DFT results

Q: What does DD-r2SCANH give for neutral interstitial oxygen in tetragonal FrLiWO$_{4}$ in I-4, no. 82 (calculated in a cell of 28 atoms) (remark: doubtful)?
A: The calculated widest gap near the Fermi level is 5.677 eV.

Task: estimate the r2SCAN+D3(BJ)-ATM result for Au substituting for Si in ilmenite-type ZnSiO3 in R-3 (1 in 8).
Answer: calculated widest gap near the Fermi level 1.515 eV and calculated gap between filled and empty levels 0.967 eV

Task: estimate the HISS result for sulfur at the oxygen position (site 2 of 3) in alpha-BaZrP$_{2}$O$_{8}$ (substituted fraction x = 1/32).
Answer: calculated widest gap near the Fermi level 5.893 eV and calculated gap between filled and empty levels 5.893 eV

Q: What does RS-DDH give for Sb substituting for Sn in SrSnS3 in R-3 (1 in 6) (remark: doubtful: the run may have ended in a false, metastable or unconverged electronic or spin state)?
A: The calculated widest gap near the Fermi level is 1.072 eV, the calculated gap between filled and empty levels is 0.000 eV, the net spin moment of the cell is 0.500 μB and the largest spin moment on one atom is 0.098 μB.